Calculated properties

H2O/Co(0001) adsorption system by rev-vdW-DF2 → shortest O–Co bond length between adsorbate and surface 2.19 Å, O–H bond distance in the adsorbate 0.98 Å